We ran RPBE on SiGe (P3m1) (remark: doubtful: it includes the strain energy of another functional's geometry) and found that its formation energy per atom is 0.05 eV atom⁻¹.

We ran MACE-MPA-0 (machine-learned potential) on tetragonal SnIrO4 (tin iridium oxide) (No. 109) and found that its formation energy per atom is -1.30 eV atom⁻¹.

We ran PBEsol on monoclinic ordered Al1.5In0.5O3 (No. 7) (remark: doubtful: it includes the strain energy of another functional's geometry) and found that its formation energy per atom is -2.77 eV atom⁻¹.

When cesium silver indium chloride double perovskite is calculated with PET-OMat-S+D3(BJ) (machine-learned potential), the formation energy per atom is -1.66 eV atom⁻¹.

We ran PBEsol on orthorhombic Fe-Co-Ni compound Fe2CoNi (No. 47) and found that its formation energy per atom is 0.01 eV atom⁻¹.

We ran rev-vdW-DF2 on In2AlGaTe4 (P3m1) and found that its formation energy per atom is -0.31 eV atom⁻¹.

When BiSb3Se6 (R3m) is calculated with SevenNet-l3i5+D3(BJ) (machine-learned potential), the formation energy per atom is -0.31 eV atom⁻¹.

When monoclinic Hf4Zr6AlVN12 (No. 5) is calculated with SevenNet-0 (machine-learned potential), the formation energy per atom is -1.57 eV atom⁻¹.

When cubic ordered Al0.25In0.75As (No. 215) is calculated with rSCAN (remark: doubtful: it includes the strain energy of another functional's geometry), the formation energy per atom is -0.45 eV atom⁻¹.

We ran PBE+D3(BJ) on Ga3Te2Se (Cm) and found that its formation energy per atom is -0.38 eV atom⁻¹.

We ran SevenNet-l3i5 (machine-learned potential) on cubic cadmium orthosilicate (Cd2SiO4) (No. 227) and found that its formation energy per atom is -1.70 eV atom⁻¹.

When rhombohedral GaInO3 (gallium indium oxide) (No. 161) is calculated with PBE, the formation energy per atom is -1.65 eV atom⁻¹.